Calculations on a surface Hf atom (bonded to 4 F and O, and to C of the adsorbate; 0.2 Å below the adsorbate-free surface's top heavy atom) beside reacted InMe3 (split into C2H6In (on F) and CH3 (on Hf)) on fluorinated monoclinic HfO2(-111) surface (18.3 F/nm²) (coverage 0.76 × 10¹⁴ cm⁻²) with r²SCAN on r²SCAN+rVV10 geometries (remark: the surface is metastable, as it has a lower form; other products may be lower) yield a ground-state q_Bader(Hf) of 2.62 e and a Bader charge of Hf with the core hole (hole charge included) of 2.75 e.